compound	case	functional	remark	C_Q (e²qQ/h) of ¹⁷O [MHz]
InGaZnO$_{4}$ (amorphous, quench rate = 3 K/ps)	O atom (bonded to 2 In and 1 Ga at 1.81 to 2.15 Å), undefected host, quenched structure no. 2	HSE06 on r2SCAN geometries	such values missed their lab check; a learned potential made the glass	6.09